LuN2Sc [Cmmm, orthorhombic] was studied in PET-OMAD-S (machine-learned potential), where its volume equals 11.9 Å³/atom.